Computed values

At the rev-vdW-DF2 level, the reaction AlF* → Al* + F* on Rh(100) (remark: this method missed its lab check) shows an activation barrier from the adsorbed reactant of 2.05 eV and an energy of the transition state relative to the gas-phase reactant of -1.56 eV.

According to r2SCAN+rVV10//rev-vdW-DF2, the bond scission of adsorbed CH3CH2C that gives CH3CHC* and H* on iridium (100) (remark: the same calculation in rev-vdW-DF2 missed its lab check) has an activation barrier from the adsorbed reactant of 0.66 eV.

At the rev-vdW-DF2 level, the decomposition C2H5* → CH3* + CH2* on MoSi2(110) (tetragonal, Mo/Si-terminated) (remark: this method missed its lab check) shows an activation barrier from the adsorbed reactant of 1.43 eV.

According to r2SCAN+rVV10//rev-vdW-DF2, the reaction Si2Cl6* → SiCl2SiCl3* + Cl* on Si-terminated C54-TiSi2(111) precovered with 1.7 C6H6 per nm² (1.82 nm² cell) (remark: the same calculation in rev-vdW-DF2 missed its lab check on clean surfaces' barriers) has an activation barrier from the adsorbed reactant of 0.41 eV and an energy of the transition state relative to the gas-phase reactant of -0.26 eV.

According to r2SCAN+rVV10//rev-vdW-DF2, the reaction MoCp2Cl2* → MoCp2Cl* + Cl* on Mo(110) precovered with 3.4 C2H5 per nm² (1.75 nm² cell) (remark: the same calculation in rev-vdW-DF2 missed its lab check on clean surfaces' barriers; an adsorbed state may be short-lived; it may split as it lands) has an activation barrier from the adsorbed reactant of 0.33 eV.

According to optB88-vdW//rev-vdW-DF2, the reaction NiCp2* → Ni(Cp)* + (Cp)* on Ni/Si-terminated NiSi(111) precovered with 5.2 CH3 per nm² (1.54 nm² cell) (remark: the same calculation in rev-vdW-DF2 missed its lab check on clean surfaces' barriers; a lower path, on which other bonds change too, may exist; DFT didn't follow the whole path; the saddle is mainly another motion than the bond's breaking) has an activation barrier from the adsorbed reactant of 1.78 eV and an energy of the transition state relative to the gas-phase reactant of 1.22 eV.

According to r2SCAN+rVV10//rev-vdW-DF2, the reaction AlClI3* → AlClI2* + I* on Al-terminated NiAl(100) (remark: the same calculation in rev-vdW-DF2 missed its lab check; an adsorbate has partly split) has an activation barrier from the adsorbed reactant of 0.05 eV.

At the rev-vdW-DF2 level, the reaction RuCp2* → Ru(cyclo[CCHCHCHCH])(Cp)* + H* on Al-terminated RuAl(100) precovered with 6.2 CH3 per nm² (1.61 nm² cell) (remark: this method missed its lab check on clean surfaces' barriers) shows an activation barrier from the adsorbed reactant of 1.50 eV, an energy of the transition state relative to the gas-phase reactant of 0.83 eV and an energy of the transition state less that on the clean surface, both relative to the gas of 0.40 eV.

At the r2SCAN+rVV10//rev-vdW-DF2 level, the reaction iPr-dad* → CH3CH(CH3)NCHCNCH(CH3)CH3* + H* on Co/Si-terminated CoSi2(110) (iPr-dad: 1,4-diisopropyl-1,4-diazabutadiene) (remark: the same calculation in rev-vdW-DF2 missed its lab check) shows an activation barrier from the adsorbed reactant of 0.60 eV and an energy of the transition state relative to the gas-phase reactant of -2.52 eV.

At the rev-vdW-DF2 level, the reaction Co(CH2CCH2)(CO)2* → Co(CH2CCH2)(CO)* + CO* on Co(0001) (remark: this method missed its lab check; the saddle has no imaginary mode on a rigid slab; an earlier saddle may be higher) shows an activation barrier from the adsorbed reactant of 0.07 eV.

According to RPBE//rev-vdW-DF2, the reaction (CH3)2NNH2* → CH3N(CH2)NH2* + H* on Ru(0001) precovered with 1.3 PhEt per nm² (1.59 nm² cell, PhEt: ethylbenzene) has an activation barrier from the adsorbed reactant of 1.23 eV.

At the RPBE//rev-vdW-DF2 level, the bond scission of adsorbed CF4 that gives CF3* and F* on platinum (111) (remark: the program warned about an electronic state) shows an activation barrier from the adsorbed reactant of 2.87 eV and an energy of the transition state relative to the gas-phase reactant of 2.96 eV.

At the RPBE//rev-vdW-DF2 level, the reaction AlH(CH3)2* → Al(CH3)2* + H* on Al-terminated θ-CuAl2(001) precovered with 2.2 Me-amd per nm² (1.83 nm² cell, Me-amd: N,N'-dimethylacetamidinate) (remark: the layer has a lower arrangement that the search missed) shows an activation barrier from the adsorbed reactant of 0.57 eV, a reverse activation barrier from the separately adsorbed products of 0.05 eV and an energy of the transition state relative to the gas-phase reactant of -0.24 eV.

According to rev-vdW-DF2, surface dissociation of AlH2(dmap)* into AlH2* and dmap* on Al-terminated Ni2Al3(10-11) (dmap: 1-dimethylamino-2-propoxide) (remark: this method missed its lab check; the surface itself rearranges; the barrier may be too low, as DFT didn't follow the whole path; DFT didn't follow the whole path) has an activation barrier from the adsorbed reactant of 1.39 eV and an energy of the transition state relative to the gas-phase reactant of -1.16 eV.

At the r2SCAN+rVV10//rev-vdW-DF2 level, Rh(CO)2* → Rh(CO)* + CO* over RhAl(110) terminated by Al and Rh, Al(CH3) precoverage 5.9 nm⁻² (1.01 nm² cell) (remark: the same calculation in rev-vdW-DF2 missed its lab check on clean surfaces' barriers; the saddle has no imaginary mode on a rigid slab) shows an activation barrier from the adsorbed reactant of 0.48 eV and an energy of the transition state less that on the clean surface, both relative to the gas of -0.21 eV.

According to RPBE//rev-vdW-DF2, the reaction cyclo[C(CH3)(NCH3)N(CH3)Si]* → SiN(C(CH3)(NCH3))(CH3)* on Ni(111) (remark: a bond is so stretched that an adsorbate may be little more than its pieces; the saddle has no imaginary mode on a rigid slab) has an activation barrier from the adsorbed reactant of 0.22 eV.